DFT results

compound; space group; method; modulus of rigidity (G) [GPa]; Young's modulus E [GPa]; lateral contraction ratio ν; crystal density [g/cm^3]; inverse volume compressibility [GPa]; A_U
WPd₄Pt₄; No. 139; r2SCAN meta-GGA; 79.1; 214; 0.35; 17; 237; 0.66